Calculated properties

ion-pair production in the gas phase (e + SnH3(NH2) → SnH3⁺ + NH2⁻ + e) was studied in PBE0-D3(BJ)//ωB97X-D3(BJ) (remark: not checked against measurements), where its thermochemical threshold at 0 K equals 10.11 eV.
the polar dissociation of an isolated CHF2 molecule to CF2⁺ and H⁻ by electron impact was studied in PBE0-D3(BJ)//ωB97X-D3(BJ) (remark: not checked against measurements), where its thermochemical threshold at 0 K equals 13.44 eV.
the gas-phase ion-pair formation e⁻ + HF → F⁻ + H⁺ + e⁻ was studied in CCSD(T)//ωB97X-D3(BJ) (remark: not checked against measurements), where its thermochemical threshold at 0 K equals 16.06 eV.
dissociative electron attachment to gas-phase SiH(SiH3)2 forming SiH3⁻ and SiH3SiH was studied in PBE0-D3(BJ)//ωB97X-D3(BJ) (remark: not checked against measurements), where its thermochemical threshold at 0 K equals 1.42 eV.
dissociative ionization of gas-phase SnF2(OH) by electron impact to give SnF(OH)⁺ + F + 2e⁻ was studied in r²SCAN-D4//ωB97X-D3(BJ) (remark: not checked against measurements), where its thermochemical threshold at 0 K equals 12.93 eV.
the gas-phase dissociative ionization e⁻ + ZrCl3(dmp) → ZrCl3⁺ + dmp + 2 e⁻ (dmp: 3-dimethylaminopropyl) was studied in ωB97M-V//ωB97X-D3(BJ) (remark: not checked against measurements), where its thermochemical threshold at 0 K equals 11.66 eV.
dissociative electron attachment to gas-phase PF2Cl yielding Cl⁻ and PF2 was studied in ωB97M-V//ωB97X-D3(BJ) (remark: not checked against measurements), where its thermochemical threshold at 0 K equals 0.16 eV.
Within ωB97M-V//ωB97X-D3(BJ), the gas-phase dissociative ionization e⁻ + Pt(CO)2(CNMe) → Pt(CO)(CNMe)⁺ + CO + 2 e⁻ (CNMe: methyl isocyanide) (remark: not checked against measurements; far from the other functionals) is found to have a thermochemical threshold at 0 K of 8.44 eV.